We ran r2SCAN meta-GGA on Sr4Pd3Si (Pmm2) and found that its Im ε_inter at ħω = 3 eV is 8.5 and its Im ε_inter at ħω = 5 eV is 3.7.
When La₆AgAu₅ (Immm, #71) is calculated with r2SCAN meta-GGA, the Im ε_inter at ħω = 0.5 eV is 43, the Im ε_inter at ħω = 0.75 eV is 29, the Im ε_inter at ħω = 1 eV is 24, the Im ε_inter at ħω = 1.25 eV is 19, the Im ε_inter at ħω = 1.5 eV is 14 and the Im ε_inter at ħω = 2 eV is 18.
We ran r2SCAN meta-GGA on Hf₈C₄N (R3̄m, #166) and found that its Im ε_inter at ħω = 0.5 eV is 68, its Im ε_inter at ħω = 0.75 eV is 37, its Im ε_inter at ħω = 1 eV is 22, its Im ε_inter at ħω = 1.25 eV is 17, its Im ε_inter at ħω = 1.5 eV is 15 and its Im ε_inter at ħω = 2 eV is 15.
When Ba₄SrAl₆ (P6̄m2, #187) is calculated with r2SCAN meta-GGA, the Im ε_inter at ħω = 0.5 eV is 37, the Im ε_inter at ħω = 0.75 eV is 33, the Im ε_inter at ħω = 1 eV is 32, the Im ε_inter at ħω = 1.25 eV is 21, the Im ε_inter at ħω = 1.5 eV is 15 and the Im ε_inter at ħω = 2 eV is 16.
We ran r2SCAN meta-GGA on La₂Rh₃ZnSi₄ (P4̄m2, #115) and found that its Im ε_inter at ħω = 0.5 eV is 74, its Im ε_inter at ħω = 0.75 eV is 44, its Im ε_inter at ħω = 1 eV is 32, its Im ε_inter at ħω = 1.25 eV is 29, its Im ε_inter at ħω = 1.5 eV is 17 and its Im ε_inter at ħω = 2 eV is 12.
When Sc₃Cu₂Au (P4/mmm, #123) is calculated with r2SCAN meta-GGA, the Im ε_inter at ħω = 0.5 eV is 81, the Im ε_inter at ħω = 0.75 eV is 33, the Im ε_inter at ħω = 1 eV is 14, the Im ε_inter at ħω = 1.25 eV is 7.4, the Im ε_inter at ħω = 1.5 eV is 7.3 and the Im ε_inter at ħω = 2 eV is 6.0.
We ran r2SCAN meta-GGA on La₂NiS (Cmcm, #63) and found that its Im ε_inter at ħω = 3 eV is 6.6 and its Im ε_inter at ħω = 5 eV is 4.9.
We ran r2SCAN meta-GGA on ZrSnTe (I4/mmm, #139) and found that its Im ε_inter at ħω = 3 eV is 20 and its Im ε_inter at ħω = 5 eV is 11.
When TaV₂Mo₈ (C2/m, #12) is calculated with r2SCAN meta-GGA, the Im ε_inter at ħω = 0.5 eV is 59, the Im ε_inter at ħω = 0.75 eV is 43, the Im ε_inter at ħω = 1 eV is 43, the Im ε_inter at ħω = 1.25 eV is 41, the Im ε_inter at ħω = 1.5 eV is 34 and the Im ε_inter at ħω = 2 eV is 27.
We ran r2SCAN+U on BaGd2Mn2O7 (P42/mnm) and found that its Im ε_inter at ħω = 0.5 eV is 3.4, its Im ε_inter at ħω = 0.75 eV is 4.9, its Im ε_inter at ħω = 1 eV is 4.0, its Im ε_inter at ħω = 1.25 eV is 6.4, its Im ε_inter at ħω = 1.5 eV is 5.3 and its Im ε_inter at ħω = 2 eV is 1.9.
When Y2Ni2Ag (Cmmm) is calculated with r2SCAN meta-GGA, the Im ε_inter at ħω = 0.5 eV is 68, the Im ε_inter at ħω = 0.75 eV is 35, the Im ε_inter at ħω = 1 eV is 28, the Im ε_inter at ħω = 1.25 eV is 23, the Im ε_inter at ħω = 1.5 eV is 23 and the Im ε_inter at ħω = 2 eV is 17.
When SmRh₃C (Pm3̄m, #221) is calculated with r2SCAN meta-GGA, the Im ε_inter at ħω = 0.5 eV is 18, the Im ε_inter at ħω = 0.75 eV is 22, the Im ε_inter at ħω = 1 eV is 23, the Im ε_inter at ħω = 1.25 eV is 23, the Im ε_inter at ħω = 1.5 eV is 21 and the Im ε_inter at ħω = 2 eV is 21.